Simulation summary

MnCrNb$_{2}$ (Fm$\bar{3}$m), neutral manganese vacancy (V$_{Mn}$), 32 atoms per supercell / PBEsol / average DOS within approximately ±0.4 eV of the Fermi level: 0.871 states/eV per atom
NbNaRb$_{2}$OF$_{5}$ (I4mm) / HSEsol (remark: doubtful: the average over energy may be far from the value at the Fermi level itself, and can even change the other way) / average DOS within approximately ±0.4 eV of the Fermi level: 0.277 states/eV per atom